Computed values

Calculations on the (101) surface plane of YAuBi2 in P4/nmm (8.3 Å slab) with HSEsol (remark: doubtful: it includes the strain energy of another functional's geometry) yield a γ_surf of 0.71 J/m².
With MACE-MPA-0 (machine-learned potential), we obtain for a neutral Pt vacancy (next to 2 Ge and 10 Pt) in Pt5Ge in C2/m (36-atom cell, Pt-rich) a formation enthalpy of 0.73 eV.